First-principles data

Crystal; Space group; Case; Method; Work function [eV]
Ca2MnPt2; Immm, no. 71; (112)-oriented surface; r2SCAN meta-GGA; 3.3